Calculated properties

PBEsol run on Ir self-diffusion along the coincidence interface of Ir(111) with O-terminated α-quartz SiO2(0001), matched at 13:4 surface cells, rotated by 13.9°, SiO2 strained by -0.4% and -0.4% (remark: the same calculation in r2SCAN missed its lab check; an idealized interface; metastable, as the host can rebuild around the defect) finished: formation energy of the Ir vacancy = 0.37 eV, formation energy of the Ir self-interstitial = 1.15 eV